DFT results

Crystal & Space group & System & Functional & Remark & Result \\
\hline
cubic boron arsenide & F-43m & Ru at the B position, defects of charge +1 at 1 × 10²⁰ cm⁻³, no scattering by free electrons or holes & PBEsol (partly with r2SCAN force constants) + T-matrix and Boltzmann transport & the same calculation in r2SCAN missed its lab check on dopants that give free carriers; from a small supercell, whose images affect the defect strongly & lattice thermal conductivity at 300 K (with only the defect's mass change) 169 W/(m K); lattice thermal conductivity at 300 K (with only the defect's force-constant change) 197 W/(m K) \\
wurtzite beryllia & - & S at the O position, neutral defect, directionally averaged & PBEsol (partly with r2SCAN force constants) + T-matrix and Boltzmann transport & the same calculation in r2SCAN missed its lab check & lattice thermal conductivity at 300 K (1e17 defects/cm³) 371 W/(m K); lattice thermal conductivity at 300 K (1e18 defects/cm³) 367 W/(m K); lattice thermal conductivity at 300 K (1e19 defects/cm³) 340 W/(m K); lattice thermal conductivity at 300 K (1e20 defects/cm³) 221 W/(m K); lattice thermal conductivity at 300 K (1e21 defects/cm³) 91.6 W/(m K) \\
ZnInGaO4 & R3m & Hf on Zn's site, ordered model, charge +2, no free-carrier scattering, 1e20 defects/cm³, averaged over directions & r2SCAN + T-matrix and Boltzmann transport & this method missed its lab check on dopants that give free carriers; the defect's scattering is probably a little low; the real, disordered material conducts heat much less well & lattice thermal conductivity at 300 K (with only the defect's force-constant change) 22.4 W/(m K) \\
monoclinic HfO2 & P21/c & B on Hf's site, charge -1, B relaxed off the site, like an interstitial beside a vacancy, no free-carrier scattering, 1e20 defects/cm³, averaged over directions & r2SCAN + T-matrix and Boltzmann transport & this method missed its lab check on dopants that give free carriers; the defect's scattering is probably a little low; the host's anharmonic force constants fit less well than usual & lattice thermal conductivity at 300 K (with only the defect's force-constant change) 9.32 W/(m K) \\
diamond (carbon) & - & As interstitial, 1 × 10^20 defects per cm^3, each with charge +1 and 2 unpaired electrons, no phonon scattering by free carriers & PBEsol (partly with r2SCAN force constants) + T-matrix and Boltzmann transport & the same calculation in r2SCAN missed its lab check on dopants that give free carriers; leaves out scattering by the defect's spin or reorientation; from a small supercell, whose images affect the defect strongly & lattice thermal conductivity at 300 K (with only the defect's force-constant change, as if it had no mass) 542 W/(m K) \\
3C-silicon carbide & F-43m & W at the C position, charge state +2, off-center W, free-carrier scattering neglected & r2SCAN + T-matrix and Boltzmann transport & this method missed its lab check on dopants that give free carriers; the defect's scattering is probably a little low; may not be converged in the phonon mesh & lattice thermal conductivity at 300 K (1e17 defects/cm³) 498 W/(m K); lattice thermal conductivity at 300 K (1e18 defects/cm³) 458 W/(m K); lattice thermal conductivity at 300 K (1e19 defects/cm³) 328 W/(m K); lattice thermal conductivity at 300 K (1e20 defects/cm³) 131 W/(m K) \\
zinc-blende boron phosphide & - & Hf at the B position, 1E20 defects/cm3 of charge +1, Hf relaxes away from the ideal site, phonon scattering by carriers not included & PBEsol (partly with r2SCAN force constants) + T-matrix and Boltzmann transport & the same calculation in r2SCAN missed its lab check on dopants that give free carriers; from a small supercell, whose images affect the defect strongly & lattice thermal conductivity at 300 K (with only the defect's mass change) 124 W/(m K); lattice thermal conductivity at 300 K (with only the defect's force-constant change) 179 W/(m K) \\
aluminum antimonide & - & As at the Al position, charge state q = 0 & r2SCAN + T-matrix and Boltzmann transport & this method missed its lab check & lattice thermal conductivity at 300 K (1e17 defects/cm³) 62.5 W/(m K); lattice thermal conductivity at 300 K (1e18 defects/cm³) 60.1 W/(m K); lattice thermal conductivity at 300 K (1e19 defects/cm³) 46.8 W/(m K); lattice thermal conductivity at 300 K (1e20 defects/cm³) 21.2 W/(m K); lattice thermal conductivity at 300 K (1e21 defects/cm³) 6.41 W/(m K) \\
indium(III) arsenide & - & B at the As position, defects of charge -2 at 1 × 10²⁰ cm⁻³, no scattering by free electrons or holes & HSE06 (partly with r2SCAN force constants) + T-matrix and Boltzmann transport & the same calculation in r2SCAN missed its lab check on dopants that give free carriers & lattice thermal conductivity at 300 K (with only the defect's mass change) 24.2 W/(m K) \\
magnesia & - & Se at the O position, charge state q = 0 & PBEsol (partly with r2SCAN force constants) + T-matrix and Boltzmann transport & the same calculation in r2SCAN missed its lab check & lattice thermal conductivity at 300 K (1e17 defects/cm³) 54.2 W/(m K); lattice thermal conductivity at 300 K (1e18 defects/cm³) 53.8 W/(m K); lattice thermal conductivity at 300 K (1e19 defects/cm³) 50.7 W/(m K); lattice thermal conductivity at 300 K (1e20 defects/cm³) 37.0 W/(m K); lattice thermal conductivity at 300 K (1e21 defects/cm³) 17.4 W/(m K) \\
gallium(III) nitride & - & Ir at the Ga position, charge state +2, free-carrier scattering neglected, directionally averaged & HSE06 (partly with r2SCAN force constants) + T-matrix and Boltzmann transport & the same calculation in r2SCAN missed its lab check on dopants that give free carriers; the defect's scattering is probably a little low; from a small supercell, whose images affect the defect strongly & lattice thermal conductivity at 300 K (1e17 defects/cm³) 237 W/(m K); lattice thermal conductivity at 300 K (1e18 defects/cm³) 227 W/(m K); lattice thermal conductivity at 300 K (1e19 defects/cm³) 179 W/(m K); lattice thermal conductivity at 300 K (1e20 defects/cm³) 87.1 W/(m K); lattice thermal conductivity at 300 K (1e21 defects/cm³) 29.9 W/(m K) \\
indium(III) phosphide & - & C at the In position, defects of charge +1 at 1 × 10²⁰ cm⁻³, no scattering by free electrons or holes & HSE06 (partly with r2SCAN force constants) + T-matrix and Boltzmann transport & the same calculation in r2SCAN missed its lab check on dopants that give free carriers; the defect's scattering is probably a little low & lattice thermal conductivity at 300 K (with only the defect's force-constant change) 32.3 W/(m K) \\
α-gallium(III) oxide & R-3c & Mo at the Ga position, defect charge +3, conc. 1E20 cm-3, w/o free-carrier scattering, directional avg. & PBEsol (partly with r2SCAN force constants) + T-matrix and Boltzmann transport & the same calculation in r2SCAN missed its lab check on dopants that give free carriers; the change in the bonds probably reaches beyond the atoms calculated & lattice thermal conductivity at 300 K (with only the defect's mass change) 15.1 W/(m K) \\
germanium & - & substitutional Hf, charge state 0, off-center Hf resembling a vacancy-interstitial pair, defect density 1e20 cm⁻³ & HSE06 (partly with r2SCAN force constants) + T-matrix and Boltzmann transport & the same calculation in r2SCAN missed its lab check; rough, as its electronic state depends on the k-points & lattice thermal conductivity at 300 K (with only the defect's mass change) 45.8 W/(m K); lattice thermal conductivity at 300 K (with only the defect's force-constant change) 18.0 W/(m K) \\
corundum (aluminum oxide) & - & Ga at the Al position, neutral defects, 1 × 10²⁰ cm⁻³, directionally averaged & PBEsol (partly with r2SCAN force constants) + T-matrix and Boltzmann transport & the same calculation in r2SCAN missed its lab check & lattice thermal conductivity at 300 K (with only the defect's mass change) 31.9 W/(m K); lattice thermal conductivity at 300 K (with only the defect's force-constant change) 36.0 W/(m K) \\
aluminum nitride & - & H at the N position, 1×10²⁰ defects per cm³, -1 charge state, spin 1/2, H relaxed to an interstitial-like position next to its vacated site, excluding scattering by free carriers, orientationally averaged & HSE06 (partly with r2SCAN force constants) + T-matrix and Boltzmann transport & the same calculation in r2SCAN missed its lab check on dopants that give free carriers; the defect's scattering is probably a little low; leaves out scattering by the defect's spin or reorientation; the change in the bonds probably reaches beyond the atoms calculated; from a small supercell, whose images affect the defect strongly; rough, as a distortion around the defect is nearly unstable & lattice thermal conductivity at 300 K (with only the defect's force-constant change) 105 W/(m K) \\
rutile SnO2 & P42/mnm & vacancy on O's site, charge +2, no free-carrier scattering, averaged over directions & HSE06 (partly with r2SCAN force constants) + T-matrix and Boltzmann transport & the same calculation in r2SCAN missed its lab check on dopants that give free carriers; the defect's scattering is probably a little low; a lower structure may have been missed; this charge state may not be the stable one & lattice thermal conductivity at 300 K (1e17 defects/cm³) 47.7 W/(m K); lattice thermal conductivity at 300 K (1e18 defects/cm³) 47.5 W/(m K); lattice thermal conductivity at 300 K (1e19 defects/cm³) 45.6 W/(m K); lattice thermal conductivity at 300 K (1e20 defects/cm³) 34.6 W/(m K); lattice thermal conductivity at 300 K (1e21 defects/cm³) 15.4 W/(m K) \\
zinc-blende GeSi & F-43m & Pt at the Ge position, ordered structure, neutral charge state, defect concentration 1×10²⁰ cm⁻³ & PBEsol (partly with r2SCAN force constants) + T-matrix and Boltzmann transport & the same calculation in r2SCAN missed its lab check; rough, as its electronic state depends on the k-points; the real, disordered material conducts heat much less well; rough, as an atom is too loosely held to be harmonic; the force constants are rough & lattice thermal conductivity at 300 K (free paths limited by boundaries to 20 nm) 6.49 W/(m K); lattice thermal conductivity at 300 K (free paths limited by boundaries to 100 nm) 11.5 W/(m K); lattice thermal conductivity at 300 K (free paths limited by boundaries to 1000 nm) 15.2 W/(m K) \\
zinc-blende GaAs & F-43m & Te on As's site, charge +1, no free-carrier scattering, 1e20 defects/cm³ & HSE06 (partly with r2SCAN force constants) + T-matrix and Boltzmann transport & the same calculation in r2SCAN missed its lab check on dopants that give free carriers; the defect's scattering is probably a little low & lattice thermal conductivity at 300 K (with only the defect's force-constant change) 40.3 W/(m K) \\
silicon & - & substitutional Ga, defects of charge -1 at 1 × 10²⁰ cm⁻³, no scattering by free electrons or holes & PBEsol (partly with r2SCAN force constants) + T-matrix and Boltzmann transport & the same calculation in r2SCAN missed its lab check on dopants that give free carriers & lattice thermal conductivity at 300 K (with only the defect's mass change) 89.5 W/(m K); lattice thermal conductivity at 300 K (with only the defect's force-constant change) 118 W/(m K) \\
zinc(II) oxide & - & In at the Zn position, defect charge +1, conc. 1E20 cm-3, w/o free-carrier scattering, directional avg. & PBEsol (partly with r2SCAN force constants) + T-matrix and Boltzmann transport & the same calculation in r2SCAN missed its lab check on dopants that give free carriers; the defect's scattering is probably a little low & lattice thermal conductivity at 300 K (free paths limited by boundaries to 20 nm) 9.23 W/(m K); lattice thermal conductivity at 300 K (free paths limited by boundaries to 100 nm) 17.0 W/(m K); lattice thermal conductivity at 300 K (free paths limited by boundaries to 1000 nm) 26.6 W/(m K) \\
cubic aluminium phosphide & - & Be at the Al position, defects of charge -1 at 1 × 10²⁰ cm⁻³, no scattering by free electrons or holes & r2SCAN + T-matrix and Boltzmann transport & this method missed its lab check on dopants that give free carriers & lattice thermal conductivity at 300 K (with only the defect's mass change) 88.9 W/(m K) \\
β-silicon nitride & P6_3/m & La at the Si position, orientationally averaged, 1×10²⁰ cm⁻³ defects in the -1 charge state, La displaced on relaxation into an interstitial–vacancy-like pair, without phonon–carrier scattering & HSE06 (partly with r2SCAN force constants) + T-matrix and Boltzmann transport & the same calculation in r2SCAN missed its lab check on dopants that give free carriers; the defect's scattering is probably a little low; this method makes the pure crystal's conductivity far too high & lattice thermal conductivity at 300 K (free paths limited by boundaries to 20 nm) 15.0 W/(m K); lattice thermal conductivity at 300 K (free paths limited by boundaries to 100 nm) 25.2 W/(m K); lattice thermal conductivity at 300 K (free paths limited by boundaries to 1000 nm) 36.5 W/(m K) \\
rutile germania & P4_2/mnm & Ga at the Ge position, defects of charge -1 at 1 × 10²⁰ cm⁻³, no scattering by free electrons or holes & HSE06 (partly with r2SCAN force constants) + T-matrix and Boltzmann transport & the same calculation in r2SCAN missed its lab check on dopants that give free carriers; the defect's scattering is probably a little low & lattice thermal conductivity at 300 K (perpendicular to c) 41.7 W/(m K); lattice thermal conductivity at 300 K (along c) 67.7 W/(m K) \\